Simulation summary

Calculations on a surface O atom (bonded to 2 H and Zn; donating 2 H bonds to O; 0.6 Å above the adsorbate-free surface's top heavy atom) beside reacted iPrOH (split into C3H7O (on Zn) and H (on O)) on hydroxylated w-ZnO(0001) with a bridging OH coverage of 5.6 nm⁻² (adsorbed at a surface density of 0.92 × 10¹⁴ per cm²) with PBEsol ΔSCF on r²SCAN+rVV10 geometries (remark: the slab has an unscreened polarization field; the slab's own field lowers the top's lines by roughly 0.2 eV against the substrate's; other products may be lower) yield a core-level O 1s binding energy (from the vacuum level of the adsorbate-free surface, calibrated to one measured line) of 535.46 eV and a core-level O 1s binding-energy shift (relative to the substrate's own line) of 1.93 eV.
With r²SCAN with half a core hole, we obtain for an O atom (neighbours Ga at 1.87 Å (which has 5 O), In at 2.07 Å (6 O), In at 2.07 Å (5 O)) in In-Ga-O in the amorphous phase (In:Ga at. ratio 2:1) (pristine, quenched model 8, 1 eV broadening, energies calibrated against the measured ZnO peak) (remark: not checked against measurements; a learned potential made the glass) a peak cross-section of the O K-edge absorption (1st of 3 peaks) of 1.07 Mb, a peak cross-section of the O K-edge absorption (2nd of 3 peaks) of 0.70 Mb and a peak cross-section of the O K-edge absorption (3rd of 3 peaks) of 0.53 Mb.
With DFT (r2SCAN), we obtain for the recoil ejection of HfF from the surface of reconstructed clean monoclinic HfO2(001) after O → 2 F replacement at a density of 0.9 per nm² (collective kick of the HfF unit (shared ligands in) along the surface normal, outward, 6 Hf–O and 1 F–Hf bonds to the surface, Hf at −1.42 Å relative to the highest atom, 1.06 nm² cell, 0 K) a mean Bader charge of the O bonded to it (before the kick) of -1.28 e.
With HSE06 (partly with r²SCAN force constants) + T-matrix, we obtain for a Cu interstitial defect (Cu_i) in zinc-blende InAs (in the q = +1 charge state) (remark: not checked against measurements; the defect's scattering is probably a little low; a charged defect's resonance can depend on the cell's size; rough, as an atom is too loosely held to be harmonic) a lowest resonant phonon-scattering frequency (sharp or broad, from the scattering phase shifts) of 0.55 THz.
With PBEsol on r²SCAN geometries, we obtain for a single Ag impurity in phosphosilicate glass at 1 P : 8 Si (for q = 0, averaged over cells with only the lowest-energy site of each counted) (remark: not checked against measurements; the glass is a bond-switching model) a solution energy (against bulk Ag) of 2.95 eV and a solution energy (against a free Ag atom) of -0.14 eV.
With r²SCAN+rVV10, we obtain for one adsorbed Al atom at a B-type step (triangular microfacet) of Al(111) with an alternating Al–Ta step edge (remark: this method missed its lab check on barriers; the added element's arrangement is assumed) a hopping barrier on the upper terrace of 0.003 eV, a hopping barrier along the step's foot of 0.460 eV, a barrier for descending the step by a hop, from its upper edge of 0.234 eV, a Ehrlich-Schwoebel barrier by a hop (descent saddle less terrace saddle) of -0.121 eV, a barrier for descending the step by exchange, from its upper edge of 0.120 eV and a Ehrlich-Schwoebel barrier by exchange (descent saddle less terrace saddle) of -0.235 eV.
With rev-vdW-DF2, we obtain for the band of the Ga-O stretch of O bonded to Ga and Si (mixed with the Si-O stretch of O bonded to Ga and Si; symmetric Si-C stretch of CH3 bonded to Si; one mode per cell) at the reacting site after the step O-H* + SiMe3(NMe2) → O-SiMe3* + HNMe2 on a-InGaZnO4 with 6.9 surface OH sites per nm² (in-plane cell area of 1.2 nm²) (remark: such values missed their lab check in r2SCAN+rVV10; one small patch, and a learned potential made the glass; the product may have lower forms) a harmonic wavenumber of 495 cm-1.
With RPBE + defect scattering theory, we obtain for an added Ca atom in Al2Ca (space group Fd-3m) (having taken the site of one Al, which it pushed off) (remark: not checked against measurements; less reliable, as a host atom has left its site) a residual resistivity in the dilute limit of 23.6 μΩ cm per at.%.
With RPBE ΔSCF on r²SCAN+rVV10 geometries, we obtain for a C atom (in C6H14N; bonded to H, N and 2 C; C-N 1.50 Å, C-C 1.53 Å) of the adsorbed product of the step SiH3(NiPr2) → SiH3* + NiPr2* on Mo(110) with one threefold-site O atom per two top-layer Mo atoms (2×1 periodicity) (adsorbed at a surface density of 0.89 × 10¹⁴ per cm²) (remark: not checked against measurements; the product may have lower forms) a core-level C 1s binding-energy shift (relative to C bonded to H, N and 2 C in gaseous SiH3(NiPr2), after adding the adsorbate-free surface's work function) of -1.27 eV.
Calculations on interstitial Pt in luzonite Ga3AlAs4 (space group P-43m) (an ordered alloy, with the pure elements as reservoirs) with r²SCAN with HSE06 band edges (remark: a lower state may be missing; not checked against measurements) yield a formation energy with Fermi level in mid gap of 1.69 eV and a most stable charge with Fermi level in mid gap of 0.00 e.
Calculations on a C atom (bonded to O and W; C-O 1.14 Å, C-W 2.05 Å; one of 2 alike) of intact adsorbed W(CO)6 on clean AlN(10-10) surface (adsorbed at a surface density of 1.08 × 10¹⁴ per cm²) with r²SCAN+rVV10 (remark: at best metastable, as a reacted form is lower; a bond of the surface opens) yield a height above the adsorbate-free surface's top heavy atom of 4.5 Å.
Calculations on one impact of a neutral 25 eV Ar atom on restructured bare β-Si3N4(0001) surface (0 K slab, normal-incidence trajectory whose line lies 1.78 Å from N 0.8 Å under the top and 0.46 Å from Si 1.9 Å under the top) with r²SCAN molecular dynamics (remark: not checked against measurements; one trajectory, not a mean) yield a kinetic energy of the reflected Ar of 4.25 eV, a share of its energy that the reflected Ar keeps of 17.0 %, an exit angle of the reflected Ar (from the normal) of 6 degrees and a scattering angle of the reflected Ar (from its incident direction) of 174 degrees.
With PBE0-D3(BJ)/SMD//B3LYP-D4, we obtain for the aqueous cleavage of the Zn-O bond of Zn(OH)(H2O)2-OSn(OH)3 (a cluster model of an oxide of In, Ga, Zn or Sn, such as IGZO or ITO) by water (3 further explicit waters, in pure water, hydrolysis) (remark: this method missed its lab check; includes the metal's uptake of water; the metal may hold too few waters; forms with a further bridge, which can be much lower, were left out) a Gibbs energy of the reactant complex relative to the separated reactants (25 °C) of -89.7 kJ/mol and a Gibbs energy of the transition state relative to the separated reactants (Zn-O breaks, 25 °C) of -53.7 kJ/mol.
Calculations on a surface Rh atom (bonded to 9 Rh, and to N of the adsorbate; 0.1 Å above the adsorbate-free surface's top heavy atom; one of 2 alike) beside the adsorbed product of the step NMe2* → MeN=CH2* + H* (earlier: NMe2 is adsorbed alone) on bare Rh(111) (coverage 1.01 per nm²) with r²SCAN+rVV10 (remark: the product may have lower forms) yield a shortest bond length Rh-Rh of 2.63 Å, a longest bond length Rh-Rh of 2.73 Å and a bond length Rh-N (to the adsorbate) of 2.06 Å.
With DFT (r2SCAN), we obtain for a Zn atom (bonded to 4 O; 3.56 Å from the defect) at interstitial H (charge +1; as a hydroxyl; nearest metals Zn at 2.3 Å, Zn at 2.4 Å, Zn at 2.4 Å, Ga at 2.6 Å and Zn at 3.1 Å) in amorphous Ga-Zn oxide (Ga:Zn = 1:5) (remark: such values missed their lab check; a learned potential made the glass; includes a lasting rearrangement of the glass) a quadrupole coupling C_Q of ⁶⁷Zn of 23.4 MHz and a field-gradient asymmetry η of 0.53.
With HSE06 + transition-state theory with r²SCAN prefactors, we obtain for hydrogen interstitial (H_i) in amorphous In-Ti oxide with In:Ti = 5:1 (sample average) (remark: a learned potential made the glass; the activation energy is too high, to judge by measurements on In-Ga-Zn oxides) an activation energy of the defect's diffusivity (charge +1, 100 to 400 °C) of 1.29 eV.
With HSE06-D3(BJ)//r²SCAN+rVV10, we obtain for the reaction H2O(g) → OH* + H* (dissociative adsorption; OH goes to the In atom and H to the P atom) at two top atoms that face each other across a trough (bare In and bare P) on clean InP(110) (1.47 nm² cell) (remark: r2SCAN+rVV10 missed its lab check on barriers) an activation barrier (from the adsorbed state) of 0.98 eV, a transition-state energy (relative to the separated reactants) of 0.05 eV and a reverse barrier of 0.20 eV.
With harmonic transition-state theory on rev-vdW-DF2, we obtain for the reaction Ru(CH2CHCH2)2(cod)* + O* → Ru(CH2CHCH2)2* + cyclo[CH(O)CH2CH2CHCHCH2CH2CH]* on Ru(0001) precovered with 7.5 O per nm² (1.59 nm² cell, cod: 1,5-cyclooctadiene) (remark: this method missed its lab check on clean surfaces' barriers; only an estimate, as no saddle converged; may be too fast, as any rise to the separated fragments isn't counted) a log10 of the forward rate constant in s⁻¹ (200 °C, per site at unit coverages) of -22.8, a log10 of the forward rate constant in s⁻¹ (300 °C, per site at unit coverages) of -16.2 and a log10 of the forward rate constant in s⁻¹ (400 °C, per site at unit coverages) of -11.6.
Calculations on a vacant Si site near the boundary between Si3N4 and a Si(111) substrate (site with 4 bonded Si neighbours, 7.0 Å into Si from interface 1) with hybrid DFT (HSE06) (remark: one site in one model; one charge is only metastable; this method missed its lab check) yield a vertical level above valence band of Si (charge +1 to 0) of 0.21 eV, a relaxation energy after the vertical transition (charge +1 to 0) of 0.28 eV and a mass-weighted displacement ΔQ between the charge states (+1/0) of 4.9 amu^½ Å.
Calculations on a shorted capacitor of polar (Pca21) Hf0.5Zr0.5O2 (001) between Mo(110) electrodes (8 cation planes thick, ordered alloy, bcc Mo strained to fit the film, abrupt single-domain model, polarization counted from cubic fluorite, with Mo in place of all the outermost cations and 1 O added for each outermost cation at its top interface, polarized away from the top interface, planes counted from the interface that the polarization points away from) with r²SCAN+rVV10 (remark: not checked against measurements; the film became distorted at an interface) yield a density of states at the Fermi level in cation plane 7 of 0.0061 per eV per cation and a density of states at the Fermi level in cation plane 8 of 0.13 per eV per cation.
Calculations on the gas-phase dissociation Nb(iPr)Cl4⁻ → NbCl4 + iPr⁻ with ωB97M-V//ωB97X-D3(BJ) (remark: not checked against measurements) yield a dissociation energy at 0 K of 4.52 eV.
With r²SCAN+rVV10, we obtain for Nd-substituted polar orthorhombic ZrO2 with Nd on 6.25% of cation sites and 1.56% of the O sites vacant to compensate it ((001) film, in-plane biaxial strain 0%, a single quasi-random Zr30Nd2O63 configuration) an effective coordination number of Nd of 6.5, a mean bond length of Nd of 2.351 Å, an effective coordination number of Zr of 6.6, a mean bond length of Zr of 2.144 Å, an effective coordination number of O of 3.3 and a mean bond length of O of 2.149 Å.
With HSE06 on r²SCAN geometries, we obtain for an In atom (bonded to 6 O at 2.07 to 2.29 Å) in In-Ga-O in the amorphous phase (In:Ga at. ratio 1:5) (quenched, defect-free, sample ID 8) (remark: such values missed their lab check, which had only other elements; a learned potential made the glass) a quadrupole coupling C_Q of ¹¹⁵In of -268 MHz.
Calculations on the transition state in the aqueous cleavage of the Si-H bond of SiH3-H by water (helped by H3PO4) (3 further explicit waters, etchant at 1 mol/L, direct path with no adduct; at this point: Si-O forms, Si-H breaks and 4 H transfers) with ωB97M-V/SMD//B3LYP-D4 yield a Si-H Wiberg bond order (bond to the leaving group) of 0.41, an intrinsic atomic orbital charge on the central Si of 0.81 e, an intrinsic atomic orbital charge on the leaving H of -0.22 e and a Si-O Wiberg bond order (forming bond) of 0.38.
Calculations on a Ru interstitial defect (Ru_i) in cubic Dy2O3 with DD-RSH-CAM (remark: a lower state may be missing; this method missed its lab check on levels) yield an emission width at 300 K (electron capture at charge +3) of 0.63 eV.
Calculations on an O vacancy with added 2 H near the interface of amorphous HfO2 on amorphous Al2O3 (0.1 Å into the amorphous Al2O3 from interface 1) with TASK (remark: one site in one model; a metastable level in HSE06; the same calculation in HSE06 missed its lab check) yield a transition level above valence band of amorphous HfO2 (+1/0) of 1.57 eV.
Calculations on one helium atom captured by a single vacancy in Pd (space group Fm-3m, #225) (helium with 12 Pd in its first coordination shell) with r²SCAN+rVV10 on rescaled r²SCAN geometries (remark: not checked against measurements; run without spin, though r2SCAN would give the crystal moments) yield a binding energy of interstitial He to the vacancy (positive if they attract, without zero-point energy) of 2.66 eV and a binding energy of interstitial He to the vacancy (positive if they attract, with zero-point energy from r2SCAN) of 2.68 eV.
With r²SCAN+rVV10 on r²SCAN geometries, we obtain for an added Hf atom in a-InGaZnO4 (+4 charge state, Fermi level at the middle of the gap, averaged over supercells using the most stable site in each) (remark: not checked against measurements; a learned potential made the glass) a solution energy (against bulk Hf) of -8.80 eV and a solution energy (against a free Hf atom) of -15.49 eV.
Calculations on the recoil ejection of MoCl from the surface of Cl-doped ML MoS2, 1.4 nm⁻² of Cl on S sites (collective kick of the MoCl unit (shared ligands in) along the surface normal, outward, 5 Mo–S and 2 Cl–Mo bonds to the surface, Mo at −1.77 Å relative to the highest atom, 1.40 nm² cell, 0 K) with DFT (r2SCAN) (remark: not checked against measurements) yield a frozen-atom removal energy (to take neutral MoCl far away with every atom frozen) of 10.73 eV.
With r²SCAN with HSE06 band edges, we obtain for a Ti interstitial defect (Ti_i) in ordered Mg0.25Zn0.75Se (space group P-43m, #215) (ordered alloy) (remark: a lower state may be missing) a zero phonon line (hole capture at charge +1) of 1.58 eV, a relaxation energy (hole capture at charge +1) of 0.30 eV, a mean phonon energy (hole capture at charge +1) of 25 meV, a lower bound on the Huang Rhys factor (hole capture at charge +1) of 11.9, a classical barrier to nonradiative capture (hole capture at charge +1) of 1.36 eV and an emission width at 300 K (hole capture at charge +1) of 0.30 eV.
Calculations on an O atom (bonded to 1 Ga and 2 Zn; to 1 Ga and 3 Zn without the defect; 3.58 Å from the defect) at an O vacancy holding one H (charge -1; as H on metal; the missing O was bonded to 3 Ga; nearest metals Ga at 1.5 Å, Ga at 1.9 Å, Ga at 2.0 Å, Zn at 2.5 Å and Zn at 3.4 Å) in Ga-Zn-O in the amorphous phase (Ga:Zn at. ratio 1:2) with DFT (r2SCAN) (remark: not checked against measurements; a learned potential made the glass; it may ionize in a larger cell; metals trap two of the electrons, and in HSE06 such forms are almost never as stable as charge +1; without the cell's charged background, about 0.2 eV higher per unit of positive charge; with the core hole its sign may differ) yield an initial-state O 1s binding-energy shift (relative to its element's mean in the defect-free film) of -0.56 eV and an initial-state O 1s binding-energy shift (relative to the same atom without the defect) of -0.28 eV.
With RPBE on rescaled r²SCAN geometries, we obtain for F trapped at a vacancy of C in NbC (space group Fm-3m) (F next to 6 Nb and 12 C) (remark: not checked against measurements) a binding energy of interstitial F to the vacancy (positive if they attract, without zero-point energy) of 3.78 eV and a binding energy of interstitial F to the vacancy (positive if they attract, with zero-point energy from r2SCAN) of 3.79 eV.